Calculated properties

tetradymite (Bi2Te2S) in R-3m (scheme: MBD-FI, parts: layers) was studied in HSE06+TS (on r2SCAN+rVV10's structures), where its interlayer binding energy at the HSE06+TS level equals 15.7 meV/Å^2.

Within HSE06+TS (on r2SCAN+rVV10's structures), 2H-NbSe2 in P63/mmc (scheme: MBD-FI, parts: layers) is found to have an interlayer binding energy at the HSE06+TS level of 32.36 meV/Å^2.

Within HSE06+TS (on r2SCAN+rVV10's structures), PbSnO2 in Pmmn (scheme: MBD-FI, parts: layers) is found to have an interlayer binding energy at the HSE06+TS level of 23.7 meV/Å^2.

Ge3AsTe6 in P2_1/m (scheme: MBD-FI, parts: layers) was studied in HSE06+TS (on r2SCAN+rVV10's structures), where its interlayer binding energy at the HSE06+TS level equals 27.9 meV/Å^2.

Within HSE06+TS (on r2SCAN+rVV10's structures), SnH3CPO3 in P2_1/c (scheme: MBD-FI, parts: layers) is found to have an interlayer binding energy at the HSE06+TS level of 15.6 meV/Å^2.

Ga2CrTe4 in P-3m1 (scheme: MBD-FI, parts: layers) was studied in HSE06+TS (on r2SCAN+rVV10's structures), where its interlayer binding energy at the HSE06+TS level equals 18.7 meV/Å^2.

Within HSE06+TS (on r2SCAN+rVV10's structures), Bi3SbTe6 in P2_1/m (scheme: MBD-FI, parts: layers) is found to have an interlayer binding energy at the HSE06+TS level of 34.3 meV/Å^2.

Pb2Bi2Po2S3 in P-3m1 (scheme: MBD-FI, parts: layers) was studied in HSE06+TS (on r2SCAN+rVV10's structures), where its interlayer binding energy at the HSE06+TS level equals 21.6 meV/Å^2.

1T-HfTe2 in P-3m1 (scheme: MBD-FI, parts: layers) was studied in HSE06+TS (on r2SCAN+D4's structures), where its interlayer binding energy at the HSE06+TS level equals 23.9 meV/Å^2.

Ni(ClO4)2 in R-3 (scheme: MBD-FI, parts: layers) was studied in HSE06+TS (on r2SCAN+U+rVV10's structures), where its interlayer binding energy at the HSE06+TS level equals 9.0 meV/Å^2.

Bi4As2Se3 in P-3m1 (scheme: MBD-FI, parts: layers) was studied in HSE06+TS (on r2SCAN+D4's structures), where its interlayer binding energy at the HSE06+TS level equals 16.7 meV/Å^2.

Within HSE06+TS (on r2SCAN+rVV10's structures), CoMoC2O4N2H8 in P2_1/c (scheme: MBD-FI, parts: layers) is found to have an interlayer binding energy at the HSE06+TS level of 19.5 meV/Å^2.

ZnSb2F8 in C2/m (scheme: MBD-FI, parts: layers) was studied in HSE06+TS (on r2SCAN+rVV10's structures), where its interlayer binding energy at the HSE06+TS level equals 18.5 meV/Å^2.

Within HSE06+TS (on r2SCAN+rVV10's structures, with its gain from restacking), Nb3Te4Se2 in C2/m (scheme: MBD-FI, parts: layers) is found to have an interlayer binding energy at the HSE06+TS level of 35.29 meV/Å^2.

Pb2HgO2I2 in C2/m (scheme: MBD-FI, parts: layers) was studied in HSE06+TS (on r2SCAN+rVV10's structures), where its interlayer binding energy at the HSE06+TS level equals 21.2 meV/Å^2.

Ni-lizardite (Ni3Si2O5(OH)4) (scheme: MBD-FI, parts: layers) was studied in HSE06+TS (on r2SCAN+U+rVV10's structures), where its interlayer binding energy at the HSE06+TS level equals 47.5 meV/Å^2.

Within HSE06+TS (on r2SCAN+rVV10's structures), CrOF in Pmmn (scheme: MBD-FI, parts: layers) is found to have an interlayer binding energy at the HSE06+TS level of 40.5 meV/Å^2.